Relaxed structures from a DFT study of Cd on Al's site at the Al core of the 90° Shockley partial in AlSb (F-43m)

They can include metastable forms and reference structures, such as a clean host or a free molecule. Learned potentials proposed many of the starting structures, and made any amorphous part.

The defect in the dipole's cell (Al287CdSb288, net moment 1 μB), relaxed in r2SCAN:
576
Lattice="21.3824 -21.4636 0.0156 23.9224 21.4636 -0.0279 0 0 17.4789" pbc="T T T"
Sb 22.256 -18.339 0.02
Al 24.751 -17.429 0.027
Sb 17.07 -14.752 0.014
Sb 24.637 -14.754 0.017
Al 19.599 -13.858 0.017
Al 27.119 -13.806 0.011
Sb 11.954 -11.191 0.024
Sb 19.564 -11.179 0.012
Sb 27.091 -11.145 0.006
Al 22.089 -10.283 0.01
Sb 22.124 -7.606 0.008
Sb 29.621 -7.6 0.002
Al 9.396 -6.661 0.021
Al 17.095 -6.708 0.001
Al 24.646 -6.699 0.006
Al 32.132 -6.733 0.02
Sb 32.181 -4.067 0.013
Sb 9.328 -3.966 0.027
Sb 24.769 -4.024 0.006
Al 4.192 -3.12 0.021
Al 19.785 -3.137 -0.003
Al 27.291 -3.106 -0.002
Sb 20.122 -0.472 -0.004
Al 1.257 0.456 0.034
Cd 15.301 0.637 0.019
Sb 8.308 3.14 0.003
Sb 23.009 3.119 -0.005
Sb 30.657 3.097 -0.008
Sb 38.587 3.084 0.009
Al 25.553 4.034 0
Al 41.109 4.033 -0.007
Sb 33.316 6.626 0.027
Sb 18.185 6.723 -0.005
Sb 25.682 6.712 0.001
Al 20.691 7.609 -0.006
Al 28.221 7.602 0.008
Al 35.859 7.559 -0.001
Sb 20.724 10.277 -0.001
Sb 28.269 10.287 0.002
Al 15.724 11.131 0.02
Al 23.23 11.183 -0.006
Al 30.805 11.179 0.015
Sb 23.196 13.86 -0.011
Sb 30.791 13.872 0
Al 18.191 14.677 -0.015
Al 25.707 14.759 -0.009
Sb 25.6 17.436 -0.018
Al 20.558 18.312 -0.019
Sb 3.817 -0.451 0.113
Al 8.81 0.482 0.109
Al 33.274 3.912 0.07
Sb 15.698 13.786 0.06
Al 34.701 -3.276 0.18
Sb 35.214 -0.663 0.663
Sb 37.866 -0.659 1.917
Al 12.137 0.732 1.897
Al 13.257 -6.643 2.135
Sb 13.323 -3.939 2.063
Sb 31.288 -0.485 2.122
Sb 11.873 3.327 2.128
Al 9.465 7.664 2.132
Sb 18.493 -18.325 2.194
Al 21.004 -17.423 2.203
Sb 20.876 -14.752 2.198
Sb 28.364 -14.709 2.18
Al 15.749 -13.902 2.198
Al 23.386 -13.854 2.199
Sb 15.748 -11.198 2.192
Sb 23.345 -11.18 2.191
Sb 30.826 -11.154 2.171
Al 10.689 -10.255 2.212
Al 18.289 -10.295 2.198
Al 25.851 -10.27 2.194
Al 33.348 -10.338 2.182
Sb 33.338 -7.696 2.184
Sb 18.332 -7.607 2.201
Sb 25.882 -7.6 2.188
Sb 10.703 -7.54 2.207
Al 20.874 -6.713 2.194
Al 28.393 -6.707 2.183
Sb 5.516 -3.99 2.212
Sb 21.001 -4.032 2.198
Sb 28.489 -4.034 2.179
Al 38.26 -3.294 2.174
Al 31.002 -3.161 2.195
Al 15.955 -3.137 2.179
Al 23.543 -3.119 2.188
Al 8.044 -3.038 2.246
Sb 23.848 -0.449 2.189
Al 18.901 0.425 2.18
Al 26.394 0.473 2.151
Al 42.823 0.475 2.158
Sb 4.615 3.12 2.195
Sb 19.241 3.097 2.166
Sb 26.811 3.132 2.182
Al 37.173 3.882 2.187
Al 21.767 4.011 2.176
Al 29.396 4.003 2.187
Al 7.064 4.098 2.165
Al 14.388 4.177 2.187
Sb 37.127 6.603 2.177
Sb 21.91 6.689 2.18
Sb 29.491 6.691 2.191
Sb 14.427 6.815 2.197
Al 32.053 7.548 2.221
Al 16.957 7.603 2.185
Al 24.429 7.607 2.184
Sb 16.973 10.259 2.2
Sb 24.481 10.288 2.182
Sb 32.086 10.259 2.198
Al 19.471 11.157 2.185
Al 27.004 11.192 2.185
Sb 19.436 13.824 2.182
Sb 26.989 13.877 2.179
Al 21.928 14.737 2.175
Al 29.515 14.786 2.186
Sb 21.816 17.41 2.164
Al 24.304 18.326 2.165
Sb 23.96 20.999 2.178
Al 35.835 -6.849 2.285
Sb 16.369 -0.508 2.283
Al 5.145 0.471 2.262
Sb 34.522 3.026 2.305
Sb 35.797 -4.201 2.392
Sb 7.776 -0.353 2.426
Al 33.755 0.445 2.597
Sb 12.754 -0.47 4.166
Al 38.922 0.447 4.204
Al 12.124 -3.092 4.301
Sb 41.514 -0.462 4.272
Sb 27.574 -0.449 4.343
Al 30.088 0.456 4.275
Sb 15.541 3.13 4.337
Sb 38.563 3.106 4.349
Al 41.105 4.021 4.342
Sb 10.703 6.841 4.324
Al 20.558 18.334 4.337
Sb 22.261 -18.339 4.386
Al 24.756 -17.43 4.397
Sb 17.067 -14.764 4.377
Sb 24.631 -14.761 4.384
Al 19.597 -13.869 4.38
Al 27.124 -13.854 4.383
Sb 11.956 -11.2 4.391
Sb 19.568 -11.191 4.375
Sb 27.077 -11.19 4.375
Al 14.485 -10.255 4.372
Al 22.092 -10.292 4.376
Al 29.577 -10.308 4.363
Sb 29.573 -7.658 4.367
Sb 22.133 -7.615 4.37
Sb 14.509 -7.546 4.355
Al 32.095 -6.879 4.37
Al 17.075 -6.694 4.391
Al 24.651 -6.702 4.37
Al 9.445 -6.575 4.399
Sb 32.085 -4.247 4.357
Sb 39.492 -4.098 4.385
Sb 17.17 -4.01 4.404
Sb 24.776 -4.028 4.365
Sb 9.458 -3.841 4.412
Al 4.162 -3.132 4.385
Al 19.75 -3.121 4.378
Al 27.297 -3.12 4.362
Sb 3.812 -0.458 4.382
Sb 20.064 -0.45 4.415
Al 1.279 0.461 4.361
Al 22.635 0.455 4.386
Sb 23.008 3.12 4.361
Sb 30.651 3.093 4.394
Sb 8.216 3.272 4.393
Al 18.057 4.01 4.361
Al 25.554 4.035 4.361
Al 10.679 4.203 4.374
Sb 33.315 6.631 4.434
Sb 18.163 6.681 4.369
Sb 25.688 6.716 4.366
Al 35.866 7.55 4.372
Al 20.673 7.581 4.365
Al 28.228 7.612 4.369
Al 13.207 7.68 4.381
Sb 13.205 10.32 4.376
Sb 20.713 10.253 4.364
Sb 28.284 10.303 4.367
Al 15.733 11.116 4.392
Al 23.218 11.168 4.366
Al 30.823 11.209 4.374
Sb 15.719 13.761 4.427
Sb 23.186 13.845 4.36
Sb 30.833 13.916 4.367
Al 18.192 14.697 4.373
Al 25.694 14.746 4.361
Sb 25.579 17.422 4.351
Al 15.262 0.46 4.453
Al 33.281 3.923 4.493
Al 34.512 -3.305 4.57
Al 8.811 0.689 4.751
Sb 34.002 -0.683 5.086
Al 11.129 0.689 5.911
Sb 31.366 -0.657 6.326
Sb 37.93 -0.508 6.445
Sb 21.027 -4.034 6.544
Al 30.965 -3.288 6.536
Al 38.23 -3.189 6.547
Sb 23.907 -0.452 6.544
Al 26.441 0.481 6.546
Al 42.79 0.456 6.466
Sb 11.907 3.197 6.477
Al 21.785 4.012 6.549
Al 14.398 4.072 6.533
Sb 14.431 6.733 6.538
Al 9.461 7.665 6.528
Al 19.472 11.138 6.549
Sb 19.447 13.803 6.543
Sb 26.968 13.852 6.546
Al 21.929 14.746 6.541
Al 29.491 14.749 6.548
Sb 21.818 17.425 6.525
Al 24.307 18.337 6.534
Sb 23.976 21.015 6.515
Sb 18.465 -18.34 6.559
Al 20.985 -17.441 6.569
Sb 20.864 -14.767 6.567
Sb 28.354 -14.704 6.589
Al 15.797 -13.856 6.564
Al 23.376 -13.868 6.57
Sb 15.772 -11.168 6.552
Sb 23.335 -11.193 6.563
Sb 30.823 -11.148 6.555
Al 10.693 -10.255 6.575
Al 18.313 -10.291 6.561
Al 25.841 -10.285 6.558
Al 33.337 -10.305 6.579
Sb 33.333 -7.66 6.583
Sb 18.358 -7.613 6.555
Sb 25.866 -7.618 6.557
Sb 10.705 -7.541 6.579
Al 35.845 -6.846 6.62
Al 20.894 -6.711 6.554
Al 28.377 -6.743 6.556
Al 13.257 -6.628 6.559
Sb 28.448 -4.081 6.555
Sb 5.466 -4.038 6.566
Sb 13.312 -3.917 6.566
Al 7.973 -3.075 6.583
Al 15.925 -3.056 6.598
Al 23.569 -3.118 6.552
Al 18.814 0.446 6.617
Al 4.889 0.452 6.627
Sb 4.589 3.126 6.578
Sb 19.259 3.103 6.552
Sb 26.803 3.144 6.552
Al 29.372 4.027 6.555
Al 37.276 4.004 6.572
Al 7.047 4.101 6.605
Sb 21.912 6.691 6.551
Sb 29.484 6.71 6.56
Sb 37.191 6.691 6.554
Al 16.945 7.583 6.556
Al 24.432 7.599 6.552
Al 32.037 7.588 6.59
Sb 16.971 10.24 6.571
Sb 24.476 10.278 6.551
Sb 32.08 10.286 6.566
Al 26.999 11.172 6.553
Sb 35.815 -4.197 6.68
Sb 7.372 -0.453 6.689
Sb 34.737 3.08 6.676
Sb 16.201 -0.378 6.779
Al 35.484 0.489 6.948
Sb 11.125 -0.442 8.372
Al 11.793 -3.046 8.647
Al 39.155 0.434 8.604
Sb 19.572 -11.19 8.748
Sb 27.087 -11.143 8.749
Al 14.499 -10.278 8.741
Al 22.095 -10.285 8.749
Al 29.593 -10.252 8.737
Sb 14.545 -7.584 8.718
Sb 22.136 -7.607 8.743
Sb 29.62 -7.59 8.746
Al 17.101 -6.711 8.736
Al 24.658 -6.696 8.744
Sb 39.492 -4.127 8.704
Sb 17.234 -4.033 8.723
Sb 24.793 -4.017 8.739
Al 19.8 -3.134 8.734
Al 27.323 -3.106 8.744
Sb 20.177 -0.472 8.714
Sb 41.672 -0.468 8.69
Sb 27.767 -0.446 8.663
Al 22.705 0.456 8.723
Al 30.368 0.452 8.651
Sb 8.3 3.125 8.744
Sb 23.025 3.123 8.735
Sb 30.692 3.115 8.713
Sb 38.587 3.078 8.746
Sb 15.631 3.271 8.736
Al 25.565 4.035 8.743
Al 41.11 4.027 8.732
Al 10.734 4.131 8.668
Al 18.126 4.086 8.739
Sb 18.2 6.74 8.743
Sb 25.685 6.711 8.741
Sb 10.706 6.781 8.694
Al 13.212 7.627 8.722
Al 20.703 7.619 8.738
Al 35.87 7.568 8.74
Sb 13.21 10.275 8.729
Sb 20.727 10.285 8.741
Sb 28.264 10.278 8.743
Al 23.231 11.188 8.735
Sb 23.192 13.863 8.73
Sb 30.772 13.854 8.742
Al 18.192 14.676 8.719
Al 25.702 14.758 8.732
Sb 25.588 17.434 8.724
Al 20.562 18.315 8.714
Sb 22.242 -18.343 8.762
Al 24.734 -17.431 8.771
Sb 17.072 -14.757 8.754
Sb 24.629 -14.755 8.76
Al 19.603 -13.868 8.756
Al 27.112 -13.806 8.758
Sb 11.959 -11.185 8.764
Al 9.37 -6.682 8.765
Al 32.134 -6.729 8.761
Sb 32.195 -4.058 8.763
Sb 9.277 -4 8.773
Al 4.176 -3.124 8.764
Al 8.64 0.435 8.844
Al 1.238 0.451 8.778
Al 33.301 3.947 8.809
Sb 33.323 6.651 8.764
Al 28.223 7.595 8.751
Al 15.725 11.116 8.754
Al 30.797 11.167 8.756
Sb 15.705 13.768 8.786
Al 34.725 -3.282 8.915
Sb 3.79 -0.457 8.858
Al 15.074 0.683 9.037
Sb 35.266 -0.671 9.377
Al 12.729 0.685 10.167
Sb 37.884 -0.668 10.667
Sb 13.331 -3.899 10.769
Sb 11.938 3.192 10.818
Sb 18.488 -18.328 10.939
Al 21 -17.426 10.949
Sb 20.875 -14.754 10.943
Sb 28.36 -14.717 10.922
Al 15.754 -13.899 10.939
Al 23.384 -13.853 10.943
Sb 15.754 -11.197 10.932
Sb 23.347 -11.178 10.934
Sb 30.821 -11.151 10.912
Al 18.299 -10.305 10.93
Al 25.853 -10.262 10.937
Al 33.336 -10.32 10.918
Sb 33.329 -7.678 10.933
Sb 18.35 -7.622 10.923
Sb 25.888 -7.591 10.931
Sb 10.713 -7.529 10.943
Al 20.888 -6.714 10.928
Al 28.399 -6.691 10.93
Al 13.265 -6.61 10.864
Sb 21.03 -4.034 10.924
Sb 28.513 -4.018 10.932
Al 38.274 -3.306 10.91
Al 15.98 -3.083 10.883
Al 23.574 -3.113 10.923
Sb 16.566 -0.462 10.905
Sb 31.366 -0.472 10.916
Sb 23.95 -0.449 10.894
Al 19.055 0.442 10.926
Al 26.515 0.461 10.873
Al 42.812 0.471 10.902
Sb 4.602 3.116 10.935
Sb 19.297 3.116 10.919
Sb 26.837 3.13 10.916
Al 37.179 3.891 10.926
Al 21.807 4.028 10.924
Al 29.421 3.991 10.935
Al 7.056 4.085 10.894
Al 14.384 4.171 10.89
Sb 37.135 6.61 10.917
Sb 21.926 6.703 10.922
Sb 29.504 6.683 10.927
Sb 14.45 6.81 10.921
Al 16.966 7.617 10.928
Al 24.44 7.613 10.926
Al 9.459 7.665 10.867
Sb 16.977 10.27 10.941
Sb 24.484 10.292 10.923
Sb 32.092 10.265 10.939
Al 19.474 11.166 10.925
Al 27.006 11.191 10.926
Sb 19.435 13.832 10.922
Sb 26.983 13.874 10.921
Al 21.927 14.743 10.917
Al 29.507 14.78 10.929
Sb 21.812 17.416 10.905
Al 24.3 18.329 10.909
Sb 23.958 21.002 10.934
Al 10.695 -10.245 10.953
Al 35.842 -6.879 11.007
Sb 5.499 -4 10.954
Al 31.034 -3.144 10.959
Al 8.022 -3.049 10.996
Al 5.107 0.462 11.019
Sb 34.538 3.052 11.034
Al 32.061 7.555 10.967
Sb 35.827 -4.245 11.101
Sb 7.706 -0.375 11.193
Al 33.863 0.455 11.311
Sb 12.796 -0.406 12.683
Al 12.17 -3.006 13.009
Sb 41.507 -0.461 13.021
Al 15.311 0.425 13.041
Al 38.911 0.444 12.967
Sb 15.554 3.116 13.041
Al 10.715 4.163 13.002
Sb 10.712 6.812 13.034
Sb 22.263 -18.337 13.133
Al 24.759 -17.429 13.138
Sb 17.067 -14.765 13.119
Sb 24.634 -14.759 13.128
Al 19.596 -13.868 13.123
Al 27.127 -13.849 13.12
Sb 11.96 -11.197 13.13
Sb 19.569 -11.189 13.118
Sb 27.081 -11.183 13.117
Al 22.093 -10.287 13.118
Al 29.58 -10.291 13.103
Al 14.486 -10.247 13.106
Sb 22.136 -7.61 13.113
Sb 29.582 -7.639 13.114
Sb 14.513 -7.537 13.08
Al 32.096 -6.824 13.12
Al 17.087 -6.707 13.098
Al 24.655 -6.693 13.114
Al 9.459 -6.557 13.132
Sb 32.12 -4.189 13.133
Sb 39.491 -4.098 13.132
Sb 17.2 -4.033 13.082
Sb 24.79 -4.019 13.11
Sb 9.495 -3.821 13.136
Al 4.163 -3.131 13.131
Al 19.778 -3.127 13.101
Al 27.315 -3.107 13.119
Sb 20.204 -0.468 13.129
Sb 27.64 -0.443 13.102
Al 30.188 0.418 13.141
Al 1.285 0.462 13.122
Al 22.741 0.453 13.101
Sb 23.036 3.125 13.107
Sb 30.663 3.083 13.145
Sb 38.557 3.104 13.095
Sb 8.239 3.258 13.109
Al 18.057 4.011 13.093
Al 25.578 4.033 13.104
Al 41.099 4.018 13.086
Sb 18.17 6.685 13.107
Sb 25.701 6.716 13.104
Al 20.678 7.586 13.105
Al 28.24 7.612 13.107
Al 35.868 7.552 13.112
Al 13.202 7.694 13.081
Sb 13.202 10.332 13.101
Sb 20.715 10.258 13.104
Sb 28.292 10.304 13.105
Al 15.731 11.123 13.133
Al 23.219 11.173 13.107
Al 30.83 11.216 13.115
Sb 23.186 13.849 13.101
Sb 30.844 13.925 13.105
Al 18.189 14.699 13.115
Al 25.695 14.75 13.103
Sb 25.579 17.425 13.095
Al 20.555 18.336 13.082
Sb 3.826 -0.456 13.166
Al 33.282 3.916 13.236
Sb 33.321 6.628 13.175
Sb 15.715 13.767 13.171
Al 34.586 -3.298 13.264
Al 8.839 0.673 13.461
Sb 34.242 -0.702 13.66
Al 11.232 0.744 14.485
Sb 31.493 -0.555 15.231
Sb 16.37 -0.497 15.248
Sb 37.957 -0.505 15.226
Al 42.787 0.458 15.213
Sb 11.907 3.242 15.17
Al 14.389 4.124 15.192
Sb 14.427 6.775 15.241
Al 9.477 7.655 15.237
Sb 18.466 -18.337 15.302
Al 20.986 -17.437 15.313
Sb 20.865 -14.761 15.311
Sb 28.367 -14.704 15.321
Al 15.791 -13.855 15.303
Al 23.378 -13.862 15.311
Sb 15.768 -11.165 15.288
Sb 23.338 -11.186 15.305
Sb 30.831 -11.155 15.285
Al 10.695 -10.25 15.314
Al 18.308 -10.283 15.3
Al 25.845 -10.274 15.297
Al 33.34 -10.301 15.311
Sb 33.334 -7.655 15.319
Sb 18.348 -7.603 15.289
Sb 25.873 -7.605 15.301
Sb 10.714 -7.534 15.311
Al 20.887 -6.71 15.294
Al 28.384 -6.714 15.3
Al 13.264 -6.616 15.285
Sb 28.482 -4.053 15.307
Sb 5.492 -4.025 15.304
Sb 21.021 -4.035 15.287
Sb 13.335 -3.904 15.273
Al 30.981 -3.153 15.291
Al 38.232 -3.185 15.299
Al 8.012 -3.078 15.308
Al 15.97 -3.124 15.281
Al 23.564 -3.118 15.292
Sb 23.908 -0.453 15.304
Al 18.908 0.425 15.284
Al 26.438 0.475 15.289
Sb 4.614 3.129 15.314
Sb 19.248 3.098 15.288
Sb 26.81 3.139 15.298
Al 21.776 4.01 15.286
Al 29.38 4.027 15.301
Al 37.26 3.995 15.315
Al 7.072 4.101 15.316
Sb 21.915 6.69 15.289
Sb 29.486 6.711 15.301
Sb 37.186 6.684 15.295
Al 16.947 7.597 15.288
Al 24.435 7.599 15.288
Al 32.04 7.584 15.332
Sb 16.971 10.254 15.314
Sb 24.481 10.279 15.289
Sb 32.085 10.286 15.307
Al 19.474 11.144 15.289
Al 27.004 11.177 15.29
Sb 19.446 13.807 15.286
Sb 26.979 13.859 15.284
Al 21.929 14.749 15.283
Al 29.504 14.759 15.285
Sb 21.816 17.427 15.27
Al 24.306 18.339 15.278
Sb 23.972 21.015 15.265
Al 35.844 -6.832 15.367
Sb 35.815 -4.186 15.426
Al 4.968 0.461 15.39
Sb 34.726 3.055 15.419
Sb 7.485 -0.443 15.47
Al 35.488 0.464 15.662
Sb 11.457 -0.371 17.083
Al 11.872 -3.05 17.4
Sb 41.681 -0.471 17.44
Al 30.215 0.437 17.359
Al 39.178 0.446 17.361
Sb 15.513 3.364 17.442
Al 10.723 4.161 17.359
Sb 10.713 6.802 17.425
Al 13.225 7.629 17.449
Al 14.493 -10.279 17.478
Al 29.599 -10.261 17.469
Sb 14.538 -7.582 17.453
Sb 39.488 -4.127 17.455
Sb 17.219 -4.03 17.473
Sb 27.646 -0.444 17.464
Al 22.659 0.454 17.47
Al 18.059 4.064 17.464
Sb 13.215 10.276 17.463
